DFT results

With r²SCAN+rVV10, we obtain for a loss peak (mostly the antisymmetric deformation of CH3 bonded to N) in the infrared difference spectrum (after less before, reacting groups only, field normal to the surface, 20 cm-1 line width) of the step O-H* + (O)2Hf(NEtMe)2* → (O)3Hf(NEtMe)* + HNEtMe (earlier: Hf(NEtMe)4 binds at O-H and loses NEtMe as HNEtMe, then the grafted group loses NEtMe as HNEtMe to another O-H) on OH-terminated amorphous SiO2 (4.1 OH nm⁻²) (slab model with a cell area of 1.5 nm²) (remark: such values missed their lab check in r2SCAN+rVV10; one small patch, and a learned potential made the glass; the product may have lower forms) a wave number (harmonic) of 1463 cm^-1.